DFT results

* Pd2Au5Zn (space group Pbam): DFT-r2SCAN mass density 16.00 g/cm3, energy above the convex hull of competing phases 7 meV/atom, atomisation energy per atom 3.55 eV atom⁻¹, total density of states (TDOS) at E_F 0.25 per eV per atom
* Ir3Ge (space group I4/mcm): DFT-r2SCAN mass density 18.88 g/cm3, energy above the convex hull of competing phases 70 meV/atom, atomisation energy per atom 6.39 eV atom⁻¹, total density of states (TDOS) at E_F 0.58 per eV per atom
* Cd4ZnTe5 (space group R3m): DFT-r2SCAN mass density 5.66 g/cm3, energy above the convex hull of competing phases 13 meV/atom, atomisation energy per atom 2.26 eV atom⁻¹
* Ni3Bi2S2 (space group C2/m): DFT-r2SCAN mass density 8.48 g/cm3, energy above the convex hull of competing phases -10 meV/atom, atomisation energy per atom 3.81 eV atom⁻¹, total density of states (TDOS) at E_F 0.29 per eV per atom [measured: Ni3Bi2S2 (parkerite, Pmc21): density 8.4 g/cm³]
* thiospinel CuIr2S4 (space group Fd-3m): DFT-r2SCAN mass density 8.00 g/cm3, energy above the convex hull of competing phases -31 meV/atom, atomisation energy per atom 4.77 eV atom⁻¹, total density of states (TDOS) at E_F 0.56 per eV per atom [measured: density 7.84 g/cm³ (cuproiridisite)]
* K5CuO2S (space group P4/mmm): r2SCAN+rVV10 mass density 2.30 g/cm3, energy above the convex hull of competing phases 4 meV/atom, atomisation energy per atom 3.18 eV atom⁻¹
* cubic zirconium oxide: DFT-r2SCAN mass density 6.21 g/cm3, energy above the convex hull of competing phases 56 meV/atom, atomisation energy per atom 7.46 eV atom⁻¹ [measured: density 5.89 g/cm³ (cubic, single crystal); ZrO2 (phase not stated): cohesive energy 7.6 eV per atom]
* SrCu2Sn2 (space group C2/m): DFT-r2SCAN mass density 6.72 g/cm3, energy above the convex hull of competing phases -2 meV/atom, atomisation energy per atom 3.60 eV atom⁻¹, total density of states (TDOS) at E_F 0.37 per eV per atom
* BaCaBi3 (space group Pnna): r2SCAN+rVV10 mass density 7.66 g/cm3, energy above the convex hull of competing phases 12 meV/atom, atomisation energy per atom 3.27 eV atom⁻¹, total density of states (TDOS) at E_F 0.24 per eV per atom
* orthorhombic perovskite calcium manganate: DFT-r2SCAN mass density 4.64 g/cm3, energy above the convex hull of competing phases 5 meV/atom, atomisation energy per atom 5.39 eV atom⁻¹
* Li3CoMn2O6 (space group C2): r2SCAN+U mass density 4.44 g/cm3, energy above the convex hull of competing phases 26 meV/atom
* HfTaB3 (space group Cmcm): r2SCAN+rVV10 mass density 12.45 g/cm3, energy above the convex hull of competing phases 183 meV/atom, atomisation energy per atom 7.62 eV atom⁻¹, total density of states (TDOS) at E_F 0.16 per eV per atom
* Sr2PdZn (space group Amm2): DFT-r2SCAN mass density 4.90 g/cm3, energy above the convex hull of competing phases 17 meV/atom, atomisation energy per atom 2.75 eV atom⁻¹, total density of states (TDOS) at E_F 0.53 per eV per atom
* Sr2PBr (space group R-3m): r2SCAN+rVV10 mass density 3.78 g/cm3, energy above the convex hull of competing phases -58 meV/atom, atomisation energy per atom 4.05 eV atom⁻¹
* Ni13In9 (space group C2/m): DFT-r2SCAN mass density 9.35 g/cm3, energy above the convex hull of competing phases 56 meV/atom, atomisation energy per atom 3.86 eV atom⁻¹, total density of states (TDOS) at E_F 0.52 per eV per atom
* TiFeP (space group P-62m): DFT-r2SCAN mass density 5.97 g/cm3, energy above the convex hull of competing phases -96 meV/atom, atomisation energy per atom 5.24 eV atom⁻¹, total density of states (TDOS) at E_F 0.42 per eV per atom
* Bi6SbO12 (space group R-3): DFT-PBEsol mass density 9.14 g/cm3, energy above the convex hull of competing phases 38 meV/atom, total density of states (TDOS) at E_F 0.49 per eV per atom
* In3AsO7 (space group C222_1): DFT-r2SCAN mass density 7.05 g/cm3, energy above the convex hull of competing phases 25 meV/atom, atomisation energy per atom 4.39 eV atom⁻¹
* Ba8Nb7O24 (space group P3m1): DFT-r2SCAN mass density 6.27 g/cm3, energy above the convex hull of competing phases 32 meV/atom, atomisation energy per atom 6.46 eV atom⁻¹, total density of states (TDOS) at E_F 0.13 per eV per atom
* TiNb6Mo3 (space group P21/m): DFT-r2SCAN mass density 8.67 g/cm3, energy above the convex hull of competing phases 19 meV/atom, atomisation energy per atom 6.09 eV atom⁻¹, total density of states (TDOS) at E_F 0.92 per eV per atom
* ThTa2O7 (space group C2/m): DFT-r2SCAN mass density 9.37 g/cm3, energy above the convex hull of competing phases -18 meV/atom, atomisation energy per atom 7.61 eV atom⁻¹
* Ca2AlTaO6 (space group P21/c): DFT-r2SCAN mass density 5.76 g/cm3, energy above the convex hull of competing phases -31 meV/atom, atomisation energy per atom 6.64 eV atom⁻¹
* Ba2SrIr (space group Immm): r2SCAN+rVV10 mass density 5.09 g/cm3, energy above the convex hull of competing phases 30 meV/atom, atomisation energy per atom 3.67 eV atom⁻¹, total density of states (TDOS) at E_F 0.67 per eV per atom
* Sc4AsS3 (space group I4/mmm): DFT-r2SCAN mass density 3.95 g/cm3, energy above the convex hull of competing phases 9 meV/atom, atomisation energy per atom 5.47 eV atom⁻¹, total density of states (TDOS) at E_F 0.45 per eV per atom